First-principles data

[r²SCAN ΔSCF] bixbyite In2O3 (Ia-3), Ga on In's site next to Si on In's site, charge +1, on the In site with 6 O at 2.13 to 2.23 Å, atom: O with 1 Si at 1.69 Å and 3 In at 2.37 to 2.50 Å, 1.7 Å from the defect (remark: such values missed their lab check): ΔBE(O 1s) vs. defect-free bulk = 0.82 eV, initial-state component of the oxygen 1s XPS chemical shift, referenced to the defect-free host = 0.48 eV, final-state term of the O 1s CLS (referenced to the defect-free bulk) = 0.34 eV